DFT results

* triclinic ZnAl₂Te₂Se₂ [P1]: r2SCAN and r2SCAN+rVV10 ε_inf 6.59, ionic dielectric constant 2.53, index of refraction 2.57, optical birefringence 0.060, reflectance in the transparent region below the gap 0.193, electronic dipole polarizability 29.4 Å³ per formula unit
* MgFeV(P2O7)2 [P1]: r2SCAN+U and HSE06 ε_inf 2.86, ionic dielectric constant 4.50, index of refraction 1.69, optical birefringence 0.082, reflectance in the transparent region below the gap 0.066, electronic dipole polarizability 23.7 Å³ per formula unit
* tetragonal AlTiNbO₆ [P4₂nm]: r²SCAN (remark: has imaginary modes) ε_inf 5.57, index of refraction 2.36, optical birefringence 0.168, reflectance in the transparent region below the gap 0.164, electronic dipole polarizability 13.4 Å³ per formula unit, highest LO frequency of the IR-active modes 827 cm⁻¹
* tetragonal Y₂MnO₂Se₂ [P-4m2]: HSE06 ε_inf 5.56, index of refraction 2.36, optical birefringence 0.124, reflectance in the transparent region below the gap 0.164, electronic dipole polarizability 19.2 Å³ per formula unit
* triclinic C₄H₁₂BKO₁₂Sr [P1]: r2SCAN and r2SCAN+rVV10 ε_inf 2.43, ionic dielectric constant 2.95, index of refraction 1.56, optical birefringence 0.085, reflectance in the transparent region below the gap 0.048, electronic dipole polarizability 21.7 Å³ per formula unit
* BaMoN3 [C2/m]: r²SCAN ε_inf 10.1, ionic dielectric constant 24.3, index of refraction 3.18, optical birefringence 1.322, reflectance in the transparent region below the gap 0.272, electronic dipole polarizability 15.1 Å³ per formula unit
* monoclinic In₂Sn₃F₈ [C2/c]: HSE06 ε_inf 3.21, index of refraction 1.79, optical birefringence 0.153, reflectance in the transparent region below the gap 0.080, electronic dipole polarizability 28.8 Å³ per formula unit
* tetragonal KNaNdTaO₅ [P4/nmm]: r²SCAN ε_inf 3.27, ionic dielectric constant 8.98, index of refraction 1.81, optical birefringence 0.053, reflectance in the transparent region below the gap 0.083, electronic dipole polarizability 14.0 Å³ per formula unit
* Ba3Zn3(TeO6)(PO4)2 [P321]: HSE06 ε_inf 3.01, index of refraction 1.73, optical birefringence 0.017, reflectance in the transparent region below the gap 0.072, electronic dipole polarizability 31.6 Å³ per formula unit
* monoclinic AgBiW₂O₈ [C2/m]: r²SCAN (remark: has imaginary modes) ε_inf 5.20, ionic dielectric constant 34.9, index of refraction 2.28, optical birefringence 0.104, reflectance in the transparent region below the gap 0.152, electronic dipole polarizability 22.4 Å³ per formula unit
* tetragonal Ag₂GaAlTe₄ [I-4]: r2SCAN and r2SCAN+rVV10 ε_inf 8.68, ionic dielectric constant 1.97, index of refraction 2.95, optical birefringence 0.005, reflectance in the transparent region below the gap 0.243, electronic dipole polarizability 41.5 Å³ per formula unit
* brownmillerite Sr₂ScGaO₅: HSE06 ε_inf 3.46, index of refraction 1.86, optical birefringence 0.029, reflectance in the transparent region below the gap 0.090, electronic dipole polarizability 13.7 Å³ per formula unit
* La3ONS2 [C2/m]: r²SCAN ε_inf 5.59, ionic dielectric constant 12.2, index of refraction 2.36, optical birefringence 0.042, reflectance in the transparent region below the gap 0.164, electronic dipole polarizability 23.4 Å³ per formula unit
* tetragonal Mg₂MoO₄ [P4₁22]: HSE06 ε_inf 3.83, index of refraction 1.96, optical birefringence 0.018, reflectance in the transparent region below the gap 0.105, electronic dipole polarizability 9.14 Å³ per formula unit
* tetragonal Sr₈Bi₄OF₂ [I4/mmm]: r2SCAN and r2SCAN+rVV10 (remark: has imaginary modes) ε_inf 7.61, index of refraction 2.76, optical birefringence 0.147, reflectance in the transparent region below the gap 0.219, electronic dipole polarizability 72.9 Å³ per formula unit, highest LO frequency of the IR-active modes 325 cm⁻¹
* monoclinic Cu₂ZnSiSe₃S [Cm]: HSE06 ε_inf 6.88, index of refraction 2.62, optical birefringence 0.084, reflectance in the transparent region below the gap 0.201, electronic dipole polarizability 25.6 Å³ per formula unit
* rhombohedral KZn(BH₄)₃ [R3]: HSE06 ε_inf 2.22, index of refraction 1.49, optical birefringence 0.074, reflectance in the transparent region below the gap 0.039, electronic dipole polarizability 13.4 Å³ per formula unit
* baddeleyite-type NbON [P21/c]: HSE06 ε_inf 8.40, index of refraction 2.90, optical birefringence 0.286, reflectance in the transparent region below the gap 0.237, electronic dipole polarizability 5.46 Å³ per formula unit
* monoclinic Cu₂CdSiSe₂S₂ [C2]: r²SCAN ε_inf 7.55, ionic dielectric constant 2.77, index of refraction 2.75, optical birefringence 0.054, reflectance in the transparent region below the gap 0.218, electronic dipole polarizability 27.1 Å³ per formula unit
* monoclinic Ba₂Zr₃O₈ [C2/m]: r²SCAN ε_inf 3.74, ionic dielectric constant 13.7, index of refraction 1.93, optical birefringence 0.146, reflectance in the transparent region below the gap 0.101, electronic dipole polarizability 24.7 Å³ per formula unit
* monoclinic MnNbO₃F [P2₁/m]: r2SCAN+U and HSE06 ε_inf 3.76, ionic dielectric constant 13.7, index of refraction 1.94, optical birefringence 0.138, reflectance in the transparent region below the gap 0.102, electronic dipole polarizability 8.85 Å³ per formula unit
* In2O3 [Pbca]: r²SCAN ε_inf 4.58, ionic dielectric constant 8.25, index of refraction 2.14, optical birefringence 0.025, reflectance in the transparent region below the gap 0.132, electronic dipole polarizability 8.14 Å³ per formula unit [lab value: In2O3 (Ia-3): electronic permittivity 3.95, refractive index 2.05 (298 K, at photon energy near the band gap)]
* orthorhombic NH₄CdBr₃ [Pnma]: HSE06 ε_inf 3.41, index of refraction 1.85, optical birefringence 0.081, reflectance in the transparent region below the gap 0.088, electronic dipole polarizability 16.1 Å³ per formula unit
* tetragonal LiBeAs [P4/nmm]: r²SCAN ε_inf 8.09, ionic dielectric constant 7.05, index of refraction 2.84, optical birefringence 0.322, reflectance in the transparent region below the gap 0.230, electronic dipole polarizability 7.26 Å³ per formula unit